trigonal Li<sub>4</sub>AmZrN<sub>4</sub> in P-3m1, trigonal; r²SCAN; atomic volume: 10.8 Å³ per atom
rhombohedral V<sub>3</sub>Re<sub>2</sub>Ru<sub>2</sub>Al in R-3m, rhombohedral; r²SCAN; atomic volume: 13.6 Å³ per atom